DFT results

Sc6SnGeSe4 (#12) by r²SCAN -> average of the 6 shortest interatomic distances from the Se site 2.788 angstrom